First-principles data

SnBi2Te4 (R-3m); HSE (remark: doubtful: it includes the strain energy of another functional's geometry); E_form: -0.26 eV atom⁻¹; vs measured: formation enthalpy -170.5 kJ/mol, or -0.2524 eV/atom (298 K, EMF)